Simulation summary

Formula	Symmetry	Functional	N(E) within ~0.2 eV of EF [states/eV per atom]
Ag4ZnIn2	C2/m, no. 12	BEEF-vdW	0.329